With transition-state theory on r2SCAN+rVV10, we obtain for the reaction [C6H6N]* + SiH3(NSi2H6) → NSi2H6* + [C6H6N]SiH3* at a full inhibitor layer of aniline (bound by aniline → C6H6N* + ½ H2; 4.5 per nm²), less one molecule per cell, on bare TiN(100) slab (1.78 nm² cell, gas at 10 Pa) (remark: not checked against measurements; an unconfirmed saddle; the product can fall back, so it assumes a further step that takes 1 s; with estimated vibrations) a log10 of the net rate per site in s⁻¹, ignoring competing reactions (150 °C) of -14.0, a log10 of the net rate per site in s⁻¹, ignoring competing reactions (250 °C) of -14.3 and a log10 of the net rate per site in s⁻¹, ignoring competing reactions (350 °C) of -14.6.
With transition-state theory on r2SCAN+rVV10, we obtain for the reaction Mo(CO)6 → MoC6O6(NH2)* (in which the surface's Si-N bond parts, with what it took from the surface in brackets) on SiO2(101) (α-cristobalite, NH2 coverage 4.9 nm⁻²) (1.63 nm² cell, gas at 10 Pa) (remark: this method missed its lab check on sticking probabilities; the product can fall back, so it assumes a further step that takes 1 s; the slab has a lower form; the surface is metastable, as it has a lower form; with estimated vibrations) a log10 of the net rate per site in s⁻¹, ignoring competing reactions (150 °C) of -12.9, a log10 of the net rate per site in s⁻¹, ignoring competing reactions (250 °C) of -10.4, a log10 of the net rate per site in s⁻¹, ignoring competing reactions (350 °C) of -9.7 and a log10 of the net rate per site in s⁻¹, ignoring competing reactions (450 °C) of -10.2.
Calculations on the reaction C3H7ClSi* → C3H7* + ClSi* at a full inhibitor layer of trichloro(propyl)silane (bound by Si(nPr)Cl3 → SiC3H7Cl* + 2 Cl*; 1.3 per nm²) on bare Ru(0001) (1.57 nm² cell) with transition-state theory on optB88-vdW//r2SCAN+rVV10 (remark: r2SCAN+rVV10 missed its lab check on layers' densities and losses; a higher saddle may lie on the way; an unconfirmed saddle; the product can fall back, so it assumes a further step that takes 1 s; the products may lie far above their lowest places; with estimated vibrations) yield a log10 of the net rate per site in s⁻¹, ignoring competing reactions (150 °C) of -4.1 and a log10 of the net rate per site in s⁻¹, ignoring competing reactions (350 °C) of -2.8.
Calculations on the reaction N-H* + Hf(NMe2)4 → N-Hf(NMe2)3* + HNMe2 (Hf(NMe2)4 = tetrakis(dimethylamido)hafnium) at a full inhibitor layer of (dimethylamino)trimethylsilane (bound by SiMe3(NMe2) + H* → SiC3H9* + C2H7N; 2.5 per nm²), less one molecule per cell, on NH2/OH/NH-terminated amorphous Si2N2O (1.7, 3.4 and 3.4 groups/nm², respectively) (1.18 nm² cell, gas at 10 Pa) with transition-state theory on ωB97M-V//r2SCAN+rVV10 (remark: not checked against measurements; its edge-sharing tetrahedra may be unusually reactive; one patch of a glass that a learned potential made; the slab has a lower form; with estimated vibrations) yield a log10 of the net rate per site in s⁻¹, ignoring competing reactions (150 °C) of -15.6, a log10 of the net rate per site in s⁻¹, ignoring competing reactions (250 °C) of -14.4 and a log10 of the net rate per site in s⁻¹, ignoring competing reactions (350 °C) of -13.6.
With transition-state theory on r2SCAN+rVV10, we obtain for the reaction [C6H6N]* + Ta(NtBu)(NMe2)3 → NMe2* + [C6H6N]Ta(NtBu)(NMe2)2 (Ta(NtBu)(NMe2)3 = (tert-butylimido)tris(dimethylamido)tantalum) at a full inhibitor layer of aniline (bound by aniline → C6H6N* + ½ H2; 5.4 per nm²) on bare Cu(111) (1.48 nm² cell, gas at 10 Pa) (remark: not checked against measurements; a surface atom is drawn up, over an unknown barrier; an inhibitor lifts off the surface, over an unknown barrier; from a constrained structure, not a true saddle; the products lie above the transition state; with estimated vibrations) a log10 of the net rate per site in s⁻¹, ignoring competing reactions (150 °C) of -24.1, a log10 of the net rate per site in s⁻¹, ignoring competing reactions (250 °C) of -19.1 and a log10 of the net rate per site in s⁻¹, ignoring competing reactions (350 °C) of -16.1.
With transition-state theory on r2SCAN+rVV10, we obtain for the reaction Si-H* + GeCl4 → Si-Cl* + GeHCl3 on Si0.5Ge0.5(100)-2×1 surface with one hydrogen atom bonded to each end of every dimer (1.22 nm² cell, gas at 10 Pa) (remark: this method missed its lab check on sticking probabilities; one random arrangement of the alloy; with estimated vibrations) a log10 of the net rate per site in s⁻¹, ignoring competing reactions (150 °C) of -11.5, a log10 of the net rate per site in s⁻¹, ignoring competing reactions (250 °C) of -9.2, a log10 of the net rate per site in s⁻¹, ignoring competing reactions (350 °C) of -7.6 and a log10 of the net rate per site in s⁻¹, ignoring competing reactions (450 °C) of -6.4.
Calculations on the reaction Ru(EtCp)* + H2 → RuH(EtCp)* + H* (with that H on an atom that held the fragment) on amorphous Al2O3 surface with an OH density of 7.2 nm⁻² and chemisorbed O-Ru(EtCp)* formed when Ru(EtCp)(dmpd) reacts at O-H* and releases Hdmpd (1.11 nm² cell, gas at 10 Pa) with transition-state theory on r2SCAN+rVV10 (remark: not checked against measurements; a bond of the adsorbed molecule is much longer than in the gas; one patch of a glass that a learned potential made; the product can fall back, so it assumes a further step that takes 1 s; the slab has a lower form) yield a log10 of the net rate per site in s⁻¹, ignoring competing reactions (150 °C) of -13.6, a log10 of the net rate per site in s⁻¹, ignoring competing reactions (250 °C) of -13.0, a log10 of the net rate per site in s⁻¹, ignoring competing reactions (350 °C) of -12.6 and a log10 of the net rate per site in s⁻¹, ignoring competing reactions (450 °C) of -12.4.
Calculations on the reaction HfCl4 → HfCl3* + Cl* at a full inhibitor layer of butylsilane (bound by SiH3(nBu) → SiC4H11* + ½ H2; 4.7 per nm²) on bare W(110) (1.48 nm² cell, gas at 10 Pa) with transition-state theory on optB88-vdW//r2SCAN+rVV10 (remark: not checked against measurements; from a constrained structure, not a true saddle; other bonds change too; the product can fall back, so it assumes a further step that takes 1 s; the top may be a constrained point on the way into the layer; with estimated vibrations) yield a log10 of the net rate per site in s⁻¹, ignoring competing reactions (150 °C) of -20.2, a log10 of the net rate per site in s⁻¹, ignoring competing reactions (250 °C) of -19.0 and a log10 of the net rate per site in s⁻¹, ignoring competing reactions (350 °C) of -18.2.
With transition-state theory on r2SCAN+rVV10, we obtain for the reaction C4H9S* → C4H8 + S* + H* at a full inhibitor layer of butanethiol (bound by BuSH + OH* → C4H9S* + H2O; 3.8 per nm²) on hydroxylated monoclinic HfO2(-111), with 2.3 terminal OH and 2.3 bridging OH per nm² (1.31 nm² cell) (remark: this method missed its lab check on layers' densities and losses; the loss may only thin the layer; with estimated vibrations) a log10 of the net rate per site in s⁻¹, ignoring competing reactions (150 °C) of -18.2, a log10 of the net rate per site in s⁻¹, ignoring competing reactions (250 °C) of -12.2, a log10 of the net rate per site in s⁻¹, ignoring competing reactions (350 °C) of -8.1 and a log10 of the net rate per site in s⁻¹, ignoring competing reactions (450 °C) of -5.2.
With transition-state theory on optB88-vdW//r2SCAN+rVV10, we obtain for the reaction [C2H3O2]* + Hf(NMe2)4 → NMe2* + [C2H3O2]Hf(NMe2)3* (Hf(NMe2)4 = tetrakis(dimethylamido)hafnium) at a full inhibitor layer of acetic acid (bound by AcOH → C2H3O2* + H*; 3.2 per nm²) on bare TiSi2(001) in the C54 phase (1.57 nm² cell, gas at 10 Pa) (remark: not checked against measurements; from a constrained structure, not a true saddle; the product can fall back, so it assumes a further step that takes 1 s; the slab has a lower form; with estimated vibrations) a log10 of the net rate per site in s⁻¹, ignoring competing reactions (150 °C) of -13.1, a log10 of the net rate per site in s⁻¹, ignoring competing reactions (250 °C) of -14.5 and a log10 of the net rate per site in s⁻¹, ignoring competing reactions (350 °C) of -15.4.
Calculations on the reaction Cl* + HfCp(NMe2)3 → NMe2* + Hf(C5H5)Cl(NMe2)2 (HfCp(NMe2)3 = (cyclopentadienyl)tris(dimethylamido)hafnium) on β-Si3N4(0001) with Cl and NH coverages of 6.0 and 6.0 nm⁻² (1.50 nm² cell, gas at 10 Pa) with transition-state theory on ωB97M-V//r2SCAN+rVV10 (remark: r2SCAN+rVV10 missed its lab check on sticking probabilities) yield a log10 of the net rate per site in s⁻¹, ignoring competing reactions (150 °C) of -30.4, a log10 of the net rate per site in s⁻¹, ignoring competing reactions (250 °C) of -25.8, a log10 of the net rate per site in s⁻¹, ignoring competing reactions (350 °C) of -22.7 and a log10 of the net rate per site in s⁻¹, ignoring competing reactions (450 °C) of -20.4.
With transition-state theory on r2SCAN+rVV10, we obtain for the reaction Ru(acac)2(CO)2 → C12H13O6Ru* + H* (by C-H scission; Ru(acac)2(CO)2 = bis(acetylacetonato)dicarbonylruthenium) on clean Co(0001) surface (1.47 nm² cell, gas at 10 Pa) (remark: this method missed its lab check on sticking probabilities; a higher saddle may lie on the way; an unconfirmed saddle; crowded by its periodic images; from a constrained structure, not a true saddle; the adsorbed molecule has a nearly broken bond) a log10 of the net rate per site in s⁻¹, ignoring competing reactions (150 °C) of 4.1, a log10 of the net rate per site in s⁻¹, ignoring competing reactions (250 °C) of 4.1, a log10 of the net rate per site in s⁻¹, ignoring competing reactions (350 °C) of 4.0 and a log10 of the net rate per site in s⁻¹, ignoring competing reactions (450 °C) of 4.0.
Calculations on the reaction C6H15O3Si* + H2O → Si(nPr)(OMe)3 + OH* at a full inhibitor layer of trimethoxy(propyl)silane (bound by Si(nPr)(OMe)3 → SiC6H15O3* + ½ H2; 1.8 per nm²) on clean Pt(111) surface (1.67 nm² cell, gas at 10 Pa) with transition-state theory on optB88-vdW//r2SCAN+rVV10 (remark: r2SCAN+rVV10 missed its lab check on layers' densities and losses; the loss may only thin the layer) yield a log10 of the net rate per site in s⁻¹, ignoring competing reactions (150 °C) of -11.8, a log10 of the net rate per site in s⁻¹, ignoring competing reactions (250 °C) of -9.3, a log10 of the net rate per site in s⁻¹, ignoring competing reactions (350 °C) of -7.7 and a log10 of the net rate per site in s⁻¹, ignoring competing reactions (450 °C) of -6.4.
With transition-state theory on r2SCAN+rVV10, we obtain for the reaction [C4H9S]* + ZnEt2 → Et* + [C4H9S]ZnEt* (ZnEt2 = diethylzinc) at a full inhibitor layer of butanethiol (bound by BuSH → C4H9S* + ½ H2; 5.9 per nm²), less one molecule per cell, on clean Mo(110) surface (1.54 nm² cell, gas at 10 Pa) (remark: not checked against measurements; from a constrained structure, not a true saddle; the product can fall back, so it assumes a further step that takes 1 s; the separated products may be too high; the top may be a constrained point on the way into the layer; with estimated vibrations) a log10 of the net rate per site in s⁻¹, ignoring competing reactions (150 °C) of -7.7, a log10 of the net rate per site in s⁻¹, ignoring competing reactions (250 °C) of -8.8 and a log10 of the net rate per site in s⁻¹, ignoring competing reactions (350 °C) of -9.6.
With transition-state theory on rev-vdW-DF2//r2SCAN+rVV10, we obtain for the reaction O-H* + HfCp(NMe2)3 → O-Hf(C5H5)(NMe2)2* + HNMe2 (HfCp(NMe2)3 = (cyclopentadienyl)tris(dimethylamido)hafnium) on OH-terminated 4H-SiC(0001) (one OH per surface Si atom) (0.98 nm² cell, gas at 10 Pa) (remark: this method missed its lab check on sticking probabilities; a higher saddle may lie on the way; on the hexagonally stacked one of this polytype's two terraces) a log10 of the net rate per site in s⁻¹, ignoring competing reactions (150 °C) of 1.1, a log10 of the net rate per site in s⁻¹, ignoring competing reactions (250 °C) of 0.2, a log10 of the net rate per site in s⁻¹, ignoring competing reactions (350 °C) of -0.5 and a log10 of the net rate per site in s⁻¹, ignoring competing reactions (450 °C) of -0.9.
With transition-state theory on rev-vdW-DF2//r2SCAN+rVV10, we obtain for the reaction MoOCl4 → MoOCl4 (which only trades Cl with the surface, and is left with no bond to it) on Si(100)-(2×1):Cl with one Cl per dimer atom (1.18 nm² cell, gas at 10 Pa) (remark: this method missed its lab check on sticking probabilities; a product has no bond to the surface, and might desorb; the product can fall back, so it assumes a further step that takes 1 s; the saddle covers only part of the step) a log10 of the net rate per site in s⁻¹, ignoring competing reactions (150 °C) of -10.4, a log10 of the net rate per site in s⁻¹, ignoring competing reactions (250 °C) of -10.8, a log10 of the net rate per site in s⁻¹, ignoring competing reactions (350 °C) of -11.1 and a log10 of the net rate per site in s⁻¹, ignoring competing reactions (450 °C) of -11.2.